DFT results

LAK on r²SCAN geometries run on amorphous In-Ga-Zn oxide (In:Ga:Zn = 1:3:2), Zn atom (bonded to 3 O and 1 H; to 4 O without the defect; 1.75 Å from the defect) at an O vacancy holding two H (charge 0; as two H on metals; the missing O was bonded to 1 Ga and 3 Zn; nearest metals Zn at 1.7 Å, Zn at 2.0 Å, Ga at 2.3 Å, Zn at 2.9 Å and Ga at 3.2 Å) (remark: such values missed their lab check; a learned potential made the glass) finished: zinc-67 quadrupolar coupling C_Q = -13.8 MHz